Simulation summary

formula, symmetry, method, result
Ba2Bi3Zn, "Pmm2, #25", r²SCAN+rVV10, Fermi-level density of states g(E_F) in the presence of SOC 0.68 per eV per atom
Ag2CuSnTe4, "I-42m, #121", r²SCAN+rVV10, Fermi-level density of states g(E_F) in the presence of SOC 0.47 per eV per atom
Pd8AuSb2, C2/m, r2SCAN meta-GGA, Fermi-level density of states g(E_F) in the presence of SOC 0.48 per eV per atom
LaPd3Pt2, "P6/mmm, #191", r2SCAN meta-GGA, Fermi-level density of states g(E_F) in the presence of SOC 0.80 per eV per atom
AlCeIr, "Pnma, #62", r2SCAN meta-GGA, Fermi-level density of states g(E_F) in the presence of SOC 0.95 per eV per atom
Au2FePd8, "C2/m, #12", r2SCAN meta-GGA, Fermi-level density of states g(E_F) in the presence of SOC 0.73 per eV per atom
Hf2S2Se, "Immm, #71", r2SCAN meta-GGA, Fermi-level density of states g(E_F) in the presence of SOC 0.39 per eV per atom
B4UW, "Pbam, #55", r2SCAN meta-GGA, Fermi-level density of states g(E_F) in the presence of SOC 0.39 per eV per atom
La2Rh3Sb4Zn, "P-4m2, #115", r2SCAN meta-GGA, Fermi-level density of states g(E_F) in the presence of SOC 0.44 per eV per atom
FePd2Pt6, "P42/mnm, #136", r2SCAN meta-GGA, Fermi-level density of states g(E_F) in the presence of SOC 0.94 per eV per atom
Ti2WZn, "Fm-3m, #225", r2SCAN meta-GGA, Fermi-level density of states g(E_F) in the presence of SOC 0.93 per eV per atom; cohesive energy including spin-orbit coupling 4.66 eV/atom
Cu2Na2Te3, "C2/m, #12", r²SCAN+rVV10, Fermi-level density of states g(E_F) in the presence of SOC 0.35 per eV per atom
Ga3La2Pt5, "Ibam, #72", r2SCAN meta-GGA, Fermi-level density of states g(E_F) in the presence of SOC 0.52 per eV per atom
C3Sb3Ti2Zr4, "C2/c, #15", r2SCAN meta-GGA, Fermi-level density of states g(E_F) in the presence of SOC 0.53 per eV per atom
GeTa2V3, "P63/mmc, #194", r2SCAN meta-GGA, Fermi-level density of states g(E_F) in the presence of SOC 1.14 per eV per atom
BaY4Au5, P4/mmm, r2SCAN meta-GGA, Fermi-level density of states g(E_F) in the presence of SOC 0.58 per eV per atom
Sb2SnTi4, "I-42d, #122", r2SCAN meta-GGA, Fermi-level density of states g(E_F) in the presence of SOC 0.46 per eV per atom
Au2SnSr8, "C2/m, #12", r2SCAN meta-GGA, Fermi-level density of states g(E_F) in the presence of SOC 0.49 per eV per atom
EuFr2I6Na, "Fm-3m, #225", r²SCAN+rVV10, Fermi-level density of states g(E_F) in the presence of SOC 0.54 per eV per atom
CaRh2Sb2, "C2/m, #12", r2SCAN meta-GGA, Fermi-level density of states g(E_F) in the presence of SOC 0.35 per eV per atom
Cs2ThPuS4, P2/m, r²SCAN+rVV10, Fermi-level density of states g(E_F) in the presence of SOC 0.66 per eV per atom
Hf2Ni2Ag, P4/mbm, r2SCAN meta-GGA, Fermi-level density of states g(E_F) in the presence of SOC 0.59 per eV per atom
AuInGa2, P21/m, r2SCAN meta-GGA, Fermi-level density of states g(E_F) in the presence of SOC 0.31 per eV per atom
Au8GaMn2, "C2/m, #12", r2SCAN meta-GGA, Fermi-level density of states g(E_F) in the presence of SOC 0.29 per eV per atom
FePtZr4, "I422, #97", r2SCAN meta-GGA, Fermi-level density of states g(E_F) in the presence of SOC 1.01 per eV per atom; cohesive energy including spin-orbit coupling 5.77 eV/atom
Ca2PtGaO6, P21/c, r2SCAN meta-GGA, Fermi-level density of states g(E_F) in the presence of SOC 0.48 per eV per atom
Fe2IrSi, "Immm, #71", r2SCAN meta-GGA, Fermi-level density of states g(E_F) in the presence of SOC 0.44 per eV per atom; cohesive energy including spin-orbit coupling 5.36 eV/atom
CoNiSb2Zr2, "I-42d, #122", r2SCAN meta-GGA, Fermi-level density of states g(E_F) in the presence of SOC 0.49 per eV per atom
Mg2Rh5SnB2, P4/mbm, r2SCAN meta-GGA, Fermi-level density of states g(E_F) in the presence of SOC 0.21 per eV per atom
AgAl2Au2Mg, "P-3m1, #164", r2SCAN meta-GGA, Fermi-level density of states g(E_F) in the presence of SOC 0.24 per eV per atom
Co4GaMn2Sn, "R-3m, #166", r2SCAN meta-GGA, Fermi-level density of states g(E_F) in the presence of SOC 0.54 per eV per atom
Hf4ZrTi3, Pmm2, r2SCAN meta-GGA, Fermi-level density of states g(E_F) in the presence of SOC 0.96 per eV per atom; cohesive energy including spin-orbit coupling 5.42 eV/atom